DFT results

compound; space group; case; functional; volume [Å³ per atom]
fluorine; Cmce; -; rev-vdW-DF2; 14.8
Ni2AgCu2Al5; C2/m; +1.2% biaxial strain in the (010) plane; PBEsol; 14.1